First-principles data

Calculations on tetragonal CoFe₈ (I4/mmm) with DFT (r2SCAN) yield an enthalpy of formation of -0.06 eV/atom.

With r2SCAN+rVV10, we obtain for monoclinic Cs₆HCl₃F₂ (C2/m) an enthalpy of formation of -2.15 eV/atom.